tetragonal LiO2I (space group P4_2/ncm, tetragonal); r2SCAN+D3(BJ); theoretical smallest direct gap: 1.273 eV
rhombohedral Mg2FePtO6 (magnesium iron platinum oxide) (space group R-3, rhombohedral); PBEsol (remark: doubtful); formation energy: -1.61 eV/atom
orthorhombic Hf-Co-Ga compound HfCoGa2 (space group Cmcm, orthorhombic), (100) in-plane biaxial strain of +2%, no out-of-plane cell relaxation; PBEsol; density of states within about 0.2 eV of the Fermi level: 0.444 states/eV per atom; energy relative to the unstrained cell: 11.79 meV/atom; mean in-plane stress, positive in tension: 6.141 GPa
tetragonal SnZn8Sr4GeSi6 (space group I-42m, tetragonal), P = 2.5 GPa; r2SCAN; change in volume: -3.399 %
trigonal Pt2V2Se7Te (space group P3m1, trigonal), spin-paired calculation; r2SCAN (remark: doubtful: it includes the strain energy of another functional's geometry); energy relative to the ferromagnetic start: 319.1 meV per V atom
monoclinic Sr2LaTaO6 (strontium lanthanum tantalum oxide) (space group C2/m, monoclinic), (001) plane strained biaxially by -1%; r2SCAN; mean electron effective mass: 0.78 m_e
rhombohedral MoSbF6 (space group R-3, rhombohedral); HSE06; theoretical band gap: 3.47 eV
hexagonal BaTiSe3 (barium titanium selenide) (space group P6_3/mmc, hexagonal); PBEsol; volume: 24.7 Å³/atom
Pt2Sn5 (space group R-3m); LDA; volume: 23.0 Å³/atom
monoclinic Cd5SSeTe3 (space group Cm, monoclinic), (001) in-plane biaxial strain of +4.5%, no out-of-plane cell relaxation; HSE06; theoretical smallest direct gap: 1.085 eV; mean in-plane stress, positive in tension: 3.584 GPa
rhombohedral Mg2InVO6 (magnesium indium vanadium oxide) (space group R3, rhombohedral); PBEsol; hole mass (harmonic mean over directions): 1.201 m_e; shear modulus (Hill average): 67.44 GPa; Young's modulus (Hill average): 174.4 GPa; elastic constant C11: 268.0 GPa; elastic constant C12: 120.8 GPa
C6H10Cl4N4Pt (space group P-1), at 6 GPa; HSE06+D3; theoretical band gap: 3.87 eV